Simulation summary

r2SCAN+U predicts that Li5CoCl8 in Immm has a largest atomic moment of 2.97 μB, a magnetisation of 0.00 T and a lead of parallel spins over the best other order of -8 meV per magnetic atom. r²SCAN predicts that La5Rh3Sb2 in No. 199 (NM calculation) has a formation energy of -0.9 eV per atom. r2SCAN+rVV10 gives iron(II) iodide in No. 72 a net magnetic moment of 0.0 μB per atom. r2SCAN+U predicts that Cs2NiPdF6 in R-3m has a net magnetic moment of 0.2 μB per atom.